DFT results

Task: estimate the HSE06 on r2SCAN geometries result for a Ga atom (bonded to 5 O at 1.89 to 2.01 Å) in Ga-Zn-O in the amorphous phase (Ga:Zn at. ratio 5:1) (defect-free, melt-quenched sample 6) (remark: such values missed their lab check; a learned potential made the glass).
Answer: C_Q(⁷¹Ga) 13.2 MHz